Simulation summary

AM05 predicts that Cs$_4$AuLiAs$_2$ in C2/m has a ΔE$_f$ of -0.43 eV atom⁻¹. PBEsol+DMFT predicts that Sc$_2$TiN$_3$ in Immm has a largest persistent d-electron local moment in the paramagnet of 0.067 μB, a maximum short-time (τ = 0) d-shell moment of 1.363 μB and a ratio of the quasiparticle effective mass to the band mass of 1.101. rVV10 predicts that ordered Bi$_2$Te$_{0.75}$S$_{2.25}$ in Pm has a hole effective mass (harmonic mean over directions) of 0.453 m_0 and a maximum zone-centre phonon frequency ω$_{max}$ of the modelled cell of 262.1 cm⁻¹. HISS predicts that Hf$_3$Te$_2$Se in R32 has a lowest optical phonon frequency at Γ (imaginary shown as negative) of 98.80 cm⁻¹.